Computed values

Ca and Hf co-doped wurtzite AlN (4.17% and 4.17% of cation sites, respectively), 0 GPa, Al44Ca2Hf2N48 quasirandom supercell, single configuration by r2SCAN+rVV10 -> longitudinal wave velocity along the c axis at constant electric displacement 9.89 km s⁻¹
In and Lu co-doped wurtzite AlN (8.33% and 8.33% of cation sites, respectively), 0 GPa, Al40In4Lu4N48 quasirandom supercell, single configuration by DFT-HSE06 -> longitudinal wave velocity along the c axis at constant electric displacement 8.87 km s⁻¹
Ga and Gd co-doped wurtzite AlN (16.7% and 16.7% of cation sites, respectively), 0 GPa, Al32Ga8Gd8N48 quasirandom supercell, single configuration by DFT-PBEsol -> longitudinal wave velocity along the c axis at constant electric displacement 7.82 km s⁻¹
wurtzite GaN with Zn on 8.33% of the cation sites and Zr on 8.33% of the cation sites, (0001) film at -2% biaxial strain, one quasi-random Ga40Zn4Zr4N48 cell by DFT-r2SCAN (remark: not checked against measurements) -> longitudinal wave velocity along the c axis at constant electric displacement 7.80 km s⁻¹
wurtzite Al0.67Sc0.33N with In on 16.7% of the cation sites, stress-free, one quasi-random Al24Sc16In8N48 cell by DFT (LDA) -> longitudinal wave velocity along the c axis at constant electric displacement 7.56 km s⁻¹
wurtzite-structure AlN alloyed with Sc at 25% cation-site occupancy, Sc atoms filling entire columns along c, no applied stress or strain, modeled with an Al36Sc12N48 cell by DFT-r2SCAN -> longitudinal wave velocity along the c axis at constant electric displacement 9.56 km s⁻¹
wurtzite AlN doped with 45.8% Sc on the cation sites, 0 GPa, Al26Sc22N48 quasirandom supercell, single configuration by r2SCAN+rVV10 -> longitudinal wave velocity along the c axis at constant electric displacement 8.03 km s⁻¹
wurtzite GaN doped with 33.3% Sc on the cation sites, (0001)-oriented film at -2% biaxial strain, single Ga32Sc16N48 special quasirandom structure by DFT-PBEsol (remark: not checked against measurements) -> longitudinal wave velocity along the c axis at constant electric displacement 7.33 km s⁻¹